compound	case	method	remark	shortest pseudocubic lattice parameter [Å]	pseudocubic lattice parameter bpc, with apc ≤ bpc ≤ cpc [Å]	longest pseudocubic axis [Å]
monoclinic (P21/c) Hf0.5Zr0.5O2 with S on 6.25% of the anion sites	stress-free, one quasi-random Hf16Zr16O60S4 cell	r²SCAN+rVV10	not checked against measurements	5.164	5.213	5.297
Ba-substituted polar orthorhombic HfO2 with Ba on 3.12% of cation sites and 1.56% of the O sites vacant to compensate it	-2% biaxial strain relative to the polar phase's (111) plane, lowest-energy orientation for this phase, one Hf31BaO63 SQS cell	r²SCAN	not checked against measurements	4.997	5.050	5.222
monoclinic HfO2 (P21/c) alloyed with Ce at 6.25% of the metal sites	-2% biaxial strain relative to the polar phase's (111) plane, lowest-energy orientation for this phase, one Hf30Ce2O64 SQS cell	r²SCAN	not checked against measurements; the monoclinic phase is strongly distorted	5.053	5.175	5.376
monoclinic Hf0.5Zr0.5O2, space group P21/c, doped with calcium (3.12% of cation sites) and containing 1.56% compensating oxygen vacancies	-3% biaxial strain relative to the polar phase's (001) plane, lowest-energy orientation for this phase, one Zr16Hf15CaO63 SQS cell	r²SCAN	not checked against measurements	4.904	5.111	5.440
monoclinic Hf0.5Zr0.5O2, space group P21/c, with Gd on 12.5% and Ta on 12.5% of cation sites	fully relaxed, single Hf12Zr12Gd4Ta4O64 SQS	r²SCAN+rVV10	not checked against measurements	5.125	5.246	5.274
monoclinic ZrO2, space group P21/c, doped with strontium (3.12% of cation sites) and containing 1.56% compensating oxygen vacancies	+1% biaxial strain relative to the polar phase's (111) plane, lowest-energy orientation for this phase, one Zr31SrO63 SQS cell	r²SCAN+rVV10	not checked against measurements	4.965	5.123	5.327
La,Ti-codoped m-ZrO2 (P21/c), 6.25% La and 3.12% Ti per cation site, compensating V_O on 1.56% of O sites	fully relaxed, single Zr29La2TiO63 SQS	PBEsol	not checked against measurements	5.175	5.229	5.308
monoclinic HfO2, space group P21/c, doped with cobalt (6.25% of cation sites) and containing 3.12% compensating oxygen vacancies	fully relaxed, single Hf30Co2O62 SQS	r²SCAN	not checked against measurements	5.122	5.163	5.293